r2SCAN-D4/SMD//B3LYP-D4 with 12 explicit outer waters run on formation of [Si(C₂H₄NO₂)(OH)₃] and H₂O from [Si(OH)₄] and C₂H₅NO₂ in aqueous solution, ligand, in any protonation state: acetohydroxamate (remark: not checked against measurements, and ωB97M-V/SMD's mean absolute error on binding constants is 1.8 log units) finished: logarithmic equilibrium constant log K at 25 °C = -2.0
PBEsol (partly with r2SCAN force constants) + T-matrix and Boltzmann transport run on 3C-SiC (F-43m), Gd on C's site, charge +3, Gd relaxed off the site, no free-carrier scattering, 1e20 defects/cm³ (remark: the same calculation in r2SCAN missed its lab check on dopants that give free carriers; the defect's scattering is probably a little low; may not be converged in the phonon mesh; from a small supercell, whose images affect the defect strongly) finished: κL at 200 K = 135 W m-1 K-1, κL at 400 K = 96.8 W m-1 K-1, κL at 600 K = 77.4 W m-1 K-1
HSE06-D3(BJ)//r2SCAN+rVV10 run on H-terminated InP(001)-(2×2), reaction InCH3(g) → InCH3* (adsorption of a growth species), one H on each dimer, 1.39 nm² cell (remark: not checked against measurements) finished: adsorption energy (negative if bound) = -0.95 eV
r2SCAN+rVV10 run on non-crystalline ZrO₂, reaction Zr-O + HCl → Zr-Cl + H-O of one molecule with one Zr-O bond, bare site, one Zr–O bond (2 Å, Zr–O–Zr angle 146°) chosen for a low-lying TS, with 6 O around the Zr to be attacked and 2 Zr around the leaving O (remark: a learned potential made the glass) finished: QTAIM charge of the attacked Zr center = 2.64 e, Bader charge of the leaving oxygen = -1.28 e